Calculated properties

[DFT-r2SCAN] Al1 Ir1 Os1 Ti1(331) (space group F-43m, no. 216) (remark: may be polar): surface energy = 3.26 J/m²
[r2SCAN+rVV10] Ag1 Cu1 Ge1 Hg1 Te4(103) (space group I-4, no. 82): surface energy = 0.45 J/m²
[DFT-HSE06] Mg1 Pb1 S8 Sc4 (space group F-43m, no. 216): energy of formation = -1.81 eV per atom
[DFT-HSE06] ZrTi3O8 (space group Pc): computed band gap = 4.20 eV
[DFT-r2SCAN] magnesium ditelluride (space group Pnnm, no. 58): Debye mean of the sound speeds = 2.16 km/s, highest sound speed in any direction = 4.23 km/s, lowest sound speed in any direction = 1.55 km/s, acoustic impedance of a polycrystal = 18.4 MRayl, least lattice thermal conductivity at 300 K by Cahill's model = 0.42 W/(m K)
[DFT-HSE06] LiMgAs (space group F-43m): computed least direct gap = 2.26 eV
[Boltzmann equation in PET-MAD, on a structure that the potential relaxed and DFT didn't] La2BiTh2O3NTe (space group P2221), temperature: 300: mean lattice thermal conductivity at 300 K by the Boltzmann equation in a learned potential = 6.50 W/(m K), lattice thermal conductivity in its best direction at 300 K by the Boltzmann equation in a learned potential = 8.53 W/(m K), lattice thermal conductivity in its worst direction at 300 K by the Boltzmann equation in a learned potential = 2.59 W/(m K), ratio of the best direction's lattice thermal conductivity to the worst's at 300 K by the Boltzmann equation in a learned potential = 3.29, mean lattice thermal conductivity with one isotope of each element at 300 K by the Boltzmann equation in a learned potential = 6.54 W/(m K), mean width of the phonons, as a share of their frequency, at 300 K by the Boltzmann equation in a learned potential = 1.20 %
[DFT-r2SCAN] Bi1 Pb8 (space group I4/mmm, no. 139): volume = 31.3 Å³ per atom
[DFT-r2SCAN] rutile manganese dioxide(100): surface energy = 1.49 J/m²
[DFT-r2SCAN] Na1 Sb1 Se2 (space group C2/c, no. 15): energy of formation = -0.76 eV per atom
[DFT-HSE06] potassium disilicate (space group Pbcn, no. 60): energy of formation = -2.60 eV per atom [experiment: K2Si2O5 (monoclinic, Cc): formation enthalpy -2508.7 kJ/mol (298 K)]
[Boltzmann equation in r2SCAN] Mg3V2O8 (space group R-3m): share of the lattice thermal conductivity that is tunnelling between modes at 300 K by the Boltzmann equation in r2SCAN = 5.22 %, ratio of the best direction's lattice thermal conductivity to the worst's at 300 K by the Boltzmann equation in r2SCAN = 1.18, lattice thermal conductivity in its worst direction at 300 K by the Boltzmann equation in r2SCAN = 8.70 W/(m K), mean width of the phonons, as a share of their frequency, at 300 K by the Boltzmann equation in r2SCAN = 1.48 %, mean lattice thermal conductivity at 300 K by the Boltzmann equation in r2SCAN = 9.22 W/(m K)